DFT results

## GaMnCuS₃ (C222₁)
HSE06 results
theoretical min. direct gap: 2.63 eV

## Cd₃MgSe₄ (P-43m)
HSE06 results
formation enthalpy: -0.92 eV per atom

## BeZnSe₂ (I-42d)
G0W0 with spin-orbit coupling results
theoretical energy band gap: 3.96 eV

## Tc₂Ti (I4/mmm)
r2SCAN results
total magnetic moment per atom: 0.00 Bohr magnetons per atom

## Cd₂GeSiP₄ (I-4)
r2SCAN results
shallow-donor binding energy in the hydrogenic effective-mass approximation: 25.4 meV
donor Bohr radius: 22.0 Å
effective static dielectric constant seen by a point charge: 12.7

## Ni₃Fe₅ (Cmmm)
r2SCAN results
volume per atom: 11.4 A^3/atom

## Ta₃Te₂ (I4/mmm)
r2SCAN results
bulk modulus K: 52 GPa

## ScLaTeO₆ (P-31c)
HSE06 results
smallest HSE06 direct gap between the first and second conduction bands near the band edge (up to 5 eV): 0.15 eV

## GaAg₂BSe₄ (I-4)
r2SCAN results
bulk modulus K: 66 GPa

## InLiSi₂O₆ (C2/c)
r2SCAN results
total magnetic moment per atom: 0.00 Bohr magnetons per atom

## Ge₃As₂Te₆ (R-3m)
r²SCAN+rVV10 results
volumetric mass density: 6.29 g/cm³
energy relative to competing phases: 32 meV per atom
cohesive energy E_c: 3.02 eV per atom
measured: density 6.29 g/cm³ (trigonal, X-ray density)

## Rb2Zn3S4 (Ibam)
DD-r²SCANH with spin-orbit coupling results
theoretical energy band gap: 4.76 eV

## Mg2Co3O8 (R-3m)
r2SCAN results
formation enthalpy: -1.69 eV per atom

## WTiC₂ (R-3m), (10-14)-oriented surface, slab: large
r2SCAN results
energy of fluorine adsorption with the regularized-restored SCAN (r²SCAN) functional: -1.336 eV

## zinc silicate-IV, Au dopant on a Si site
the study of a defect (r²SCAN, against HSE06's band edges) results
defect formation energy for a midgap Fermi level, minimized over the allowed atomic chemical potentials: 5.28 eV

## GaNbGe (Cmcm), (0 1 0)-oriented surface
BEEF-vdW, on RPBE's structures results
H adsorption energy (BEEF-vdW): 0.14 eV

## Nb₇CrLi₂₄O₂₈ (P1)
r2SCAN results
shear modulus: 60 GPa
modulus of elasticity: 151 GPa

## AlIn₂P₃ (I-4m2)
r2SCAN results
remark: no self-trapped carrier was found
hole self-trapping energy: 0.00 eV

## SnMgTl₂S₄ (I-42m)
HSE06 results
theoretical min. direct gap: 1.45 eV
bandgap calculated with spin–orbit coupling (SOC): 1.24 eV

## Al₂ZnZr (P4/mmm), (2 1 1)-oriented surface
r2SCAN results
E_surf: 1.82 J/m²

## SnNa₂Se₃ (P2₁/c)
PBEsol results
total magnetic moment per atom: 0.00 Bohr magnetons per atom

## FeTaO₄ (iron(III) tantalate) (I4₁md)
r2SCAN results
formation enthalpy: -2.49 eV per atom

## Zr₈C₄O₃ (C2/m)
r2SCAN results
shear modulus: 125 GPa
modulus of elasticity: 310 GPa

## Cu2ZnSnS4 (I-42m), (001) surface
r²SCAN+rVV10 results
E_surf: 0.57 J/m²